Calculated properties

Cs4Ga2S5 (P-1) by r2SCAN + SOC -> energy separation of the spin-split valence bands 0.00 meV, linear-in-k valence-band spin-splitting parameter 0.00 eV Å, spin-splitting energy ΔE (CB) 0.00 meV, CB spin-splitting coefficient α 0.00 eV Å
NbVMn2 (Pmma) by DFT (r2SCAN) -> interband ε2 at 0.5 eV 57, interband ε2 at 0.75 eV 38, interband ε2 at 1 eV 29, interband ε2 at 1.25 eV 22, interband ε2 at 1.5 eV 19, interband ε2 at 2 eV 19
Ca5Sn2 (Cccm) by DFT (r2SCAN) -> interband ε2 at 0.5 eV 8.0, interband ε2 at 0.75 eV 9.8, interband ε2 at 1 eV 12, interband ε2 at 1.25 eV 11, interband ε2 at 1.5 eV 12, interband ε2 at 2 eV 24
TiNbSe (P4/nmm) by r2SCAN+rVV10 -> modulus of rigidity (G) 45.8 GPa, tensile modulus 113 GPa, Poisson's ratio σ 0.23, density ρ 6.55 g cm⁻³, B 55.2 GPa, universal anisotropy index A^U 2.5